DFT results

Calculations on N_O in amorphous Ga-Zn oxide (Ga:Zn = 2:1) (at an O position whose bonds measured 1.83 and 1.84 Å to Ga and 2.02 Å to Zn before the defect was introduced) with HISS (remark: a learned potential made the glass; not checked against measurements, and a related check on crystals missed; one site in one model) yield an energy change on filling the oxygen vacancy from ½N₂ (charge 0 before and -1 after, Fermi level at the conduction band edge, negative if favourable) of -0.58 eV and an energy change on filling the oxygen vacancy from ½N₂ (charge +2 before and -1 after, Fermi level at the conduction band edge, negative if favourable) of -2.75 eV.

With HSE06 hybrid DFT, we obtain for F_O in amorphous Ga-Zn oxide (Ga:Zn = 1:1) (O site originally coordinated by two Ga at 1.85 and 1.89 Å and two Zn at 2.12 and 2.25 Å) (remark: a learned potential made the glass; not checked against measurements; one site in one model) an energy change on filling the oxygen vacancy from ½F₂ (charge 0 before and +1 after, Fermi level at the conduction band edge, negative if favourable) of -4.00 eV and an energy change on filling the oxygen vacancy from ½F₂ (charge +2 before and +1 after, Fermi level at the conduction band edge, negative if favourable) of -5.03 eV.